Calculated properties

At the BEEF-vdW level, Au2ZnSnTe4 (gold zinc tin telluride) (I-42m) shows a mean atomic volume of 33.6 A^3/atom.